Calculated properties

Formula; System; Functional; Remark; Result
interstitial F in amorphous InGaZnO4; at a site where it rests at charge -1 as a fluoride ion, with F bonded to Zn at 1.96 Å, Ga at 2.00 Å, Fermi level at the conduction band minimum, against ½F2; HSE; "a learned potential made the glass; not checked against measurements; one site in one model"; formation energy of the defect in the -1 charge state -3.31 eV
cyclo[C(CH2CH3)(SiCl)CHCHCHCH] adsorbed on Ni/Si-terminated NiSi(010) (axes b < a < c); -; rev-vdW-DF2; this method missed its lab check; E_f (vs. CH4(g), SiH4(g), HCl(g), H2(g)) 3.84 eV
TaNF4 on N-terminated ε-TaN(10-11); -; RPBE//rev-vdW-DF2; the same calculation in rev-vdW-DF2 missed its lab check; formation energy (reference phases: Ta(s), HF(g), NH3(g), H2(g)) -7.06 eV
CCHC/Ir(211) adsorption system; -; optB88-vdW//rev-vdW-DF2; the same calculation in rev-vdW-DF2 missed its lab check; E_form using CH4 gas and H2 gas as references 3.37 eV
Mo(HCl)NCl adsorbed on the Mo/N-terminated (001) surface of β-Mo2N; -; RPBE//rev-vdW-DF2; the same calculation in rev-vdW-DF2 missed its lab check; formation energy (reference phases: Mo(s), HCl(g), NH3(g), H2(g)) -0.48 eV
AlH adsorbed on the Al/Rh termination of RhAl(110); -; optB88-vdW//rev-vdW-DF2; the same calculation in rev-vdW-DF2 missed its lab check; formation energy relative to Al(s) and H2(g) -1.12 eV
H interstitial near the amorphous HfO2/amorphous InGaZn4O7 interface; amorphous InGaZn4O7 layer, 0.5 Å away from interface 2, bonded to 1 oxygen when the charge is +1 and to 2 zinc when it is -1, Fermi level at the top of the valence band of amorphous InGaZn4O7, with respect to H2 molecules; HISS; "one site in one model; its depth differs with its charge; not checked against measurements"; formation energy, charge state -1 3.65 eV
interstitially incorporated O2 molecule in amorphous gallium-zinc oxide (Ga:Zn molar ratio of 1:1); cavity-adjacent position occupied in the 0 charge state by spin-triplet O2, both O atoms uncoordinated by metal, εF at the CBM, chemical potential taken from O2 gas; r²SCAN; "a learned potential made the glass; not checked against measurements, and a related check on crystals missed; without dispersion; one site in one model; includes a lasting rearrangement of the glass"; formation energy of the defect in the -2 charge state -0.89 eV
cyclo[CH2CHCHCHCHCH] adsorbed on Mo(321); -; rev-vdW-DF2; this method missed its lab check; E_form using CH4 gas and H2 gas as references 3.84 eV
O-site N dopant in a-In2O3; n-type limit (EF at the CBM), ½N2 and ½O2 reservoirs, O site with pre-defect bonds to In of 2.12, 2.12, 2.18 and 2.25 Å; r²SCAN; "a learned potential made the glass; not checked against measurements, and a related check on crystals missed; a single hole may be bound too weakly; one site in one model"; formation energy of the defect in the 0 charge state 5.04 eV
an interstitial N2 molecule in amorphous In-Ga-Zn oxide (In:Ga:Zn = 3:1:2); at a site beside a void where it rests at charge 0 as an N2 molecule, with N bonded to no metal, and N bonded to no metal, Fermi level at the conduction band minimum, against N2 gas; HSE; "a learned potential made the glass; not checked against measurements; without dispersion; one site in one model"; formation energy of the defect in the 0 charge state 0.91 eV
Ti(CH3NCH2)(N(CH3)2)2Cp adsorbed on Si-terminated C49-TiSi2(021) (axes a < c < b); -; rev-vdW-DF2; this method missed its lab check; formation energy (reference phases: Ti(s), CH4(g), NH3(g), H2(g)) 8.24 eV
CH3C/Pt(111) adsorption system; -; RPBE//rev-vdW-DF2; the same calculation in rev-vdW-DF2 missed its lab check; E_form using CH4 gas and H2 gas as references 1.48 eV
hydrogen interstitial near the interface of nitrided SiO2 on polar 4H-SiC surfaces; 4.9 Å into the 4H-SiC from interface 1, the Si face, (0001), of 4H-SiC against nitrided SiO2, bonded to 1 C + 1 Si at charge +1, bonded to 4 Si at charge -1, Fermi level at the VBM of 4H-SiC, against H2 molecules; HISS; "one site in one model; its depth differs with its charge; not checked against measurements"; formation energy, charge state -1 4.63 eV
CH3C(O)O/Ru(10-11) adsorption system; -; r2SCAN+rVV10//rev-vdW-DF2; the same calculation in rev-vdW-DF2 missed its lab check; formation energy relative to CH4(g), H2O(g) and H2(g) 0.94 eV
SiClCH3 adspecies on the Si-terminated (011) surface of PtSi (cell axes b < a < c); -; RPBE//rev-vdW-DF2; the same calculation in rev-vdW-DF2 missed its lab check; E_f (vs. CH4(g), SiH4(g), HCl(g), H2(g)) -0.45 eV